DFT-PBEsol gives ScZrN2 (R-3m) a resistivity ρ at 300 K of 11.4 micro-ohm cm.